an isolated pair of neutral Xe and W atoms, lowest electronic state found, relative to the separate atoms by scalar-relativistic CCSD(T) (remark: not checked against measurements) → interaction energy (0.6 Å apart) 2333.7 eV, interaction energy (0.7 Å apart) 1343.7 eV, interaction energy (0.8 Å apart) 800.4 eV, interaction energy (0.9 Å apart) 499.6 eV, interaction energy (1 Å apart) 322.4 eV, interaction energy (1.1 Å apart) 211.9 eV
gas-phase reaction SiFI3 → SiFI2 + I by optB88-vdW//PBE0-D3(BJ) → reaction enthalpy at 298 K 265.9 kJ/mol
amorphous Ga-Zn oxide (Ga:Zn = 1:1), O atom (bonded to 3 Ga; 3.19 Å from the defect) at an O vacancy holding two H (charge +2; as one H on metal and a hydroxyl; the missing O was bonded to 2 Ga and 2 Zn; nearest metals Ga at 1.8 Å, Zn at 2.6 Å, Zn at 2.9 Å, Ga at 3.0 Å and Zn at 3.1 Å) by DFT (r2SCAN) (remark: such values missed their lab check; a learned potential made the glass) → quadrupole coupling C_Q of ¹⁷O 5.83 MHz, field-gradient asymmetry η 0.07
amorphous In-Ga-Zn oxide (In:Ga:Zn = 3:1:2), H atom (neighbours In at 1.85 Å (which has 4 O), Zn at 1.95 Å (4 O); nearest O at 2.60 and 2.79 Å) at an O vacancy holding one H (charge +1; as H on metal; the missing O was bonded to 1 In and 3 Zn; nearest metals Zn at 2.0 Å, In at 2.1 Å, Zn at 2.4 Å, Zn at 2.5 Å and Zn at 3.4 Å) by HSE06 on r²SCAN geometries (remark: such values missed their lab check, which had only other elements; a learned potential made the glass) → quadrupole coupling C_Q of ²H 0.037 MHz, field-gradient asymmetry η 0.45
first intermediate in the aqueous cleavage of the Si-Si bond of SiH(GeH3)2-SiH3 (a cluster model of SiGe) by HF2⁻, 3 further explicit waters, etchant at 1 mol/L, associative path; at this point: adduct by ωB97M-V/SMD//B3LYP-D4 → Si-Si Wiberg bond order (bond to the leaving group) 0.98, intrinsic atomic orbital charge on the central Si 0.38 e, intrinsic atomic orbital charge on the leaving Si 0.35 e, Si-F Wiberg bond order (new bond) 0.24
a free-standing (011) film of 8 cation layers cut from monoclinic (P21/c) Hf0.5Zr0.5O2, Hf and Zr in alternate planes, at -1.5% biaxial strain, bare by r²SCAN+rVV10 (remark: not checked against measurements) → mean cation Bader charge in cation layer 1 (counted from the face with the higher vacuum level) 2.59 e, mean cation Bader charge in cation layer 2 (counted from the face with the higher vacuum level) 2.62 e, mean cation Bader charge in cation layer 3 (counted from the face with the higher vacuum level) 2.66 e, mean cation Bader charge in cation layer 4 (counted from the face with the higher vacuum level) 2.66 e, mean cation Bader charge in cation layer 5 (counted from the face with the higher vacuum level) 2.66 e, mean cation Bader charge in cation layer 6 (counted from the face with the higher vacuum level) 2.66 e
reaction CH3C(CH2)CH2* → tmm* + H* on Mo/N-terminated β-Mo2N(001), tmm: trimethylenemethane by rev-vdW-DF2 (remark: not checked against measurements; the program warned about an electronic state) → reaction energy (each species adsorbed separately) -0.58 eV
tetragonal strontium titanium oxide [I4/mcm], substitutional Cu impurity at the Ti site, charge -2, spin 1/2, about C1 symmetry, nucleus: O with 2 Ti at 1.93 to 2.03 Å and 2 Sr at 2.67 to 2.69 Å, 5.86 Å from the atom with the most spin by DD-PBE0 on HSE06 geometries (remark: some of the distortion may be the host's own) → isotropic ¹⁷O hyperfine coupling a -3.14 MHz, axial ¹⁷O hyperfine coupling b (A∥ = a + 2b) -0.67 MHz, quadrupole coupling eQVzz/h of ¹⁷O -1.10 MHz, net spin on the atom (in its Voronoi cell) 0.004 electrons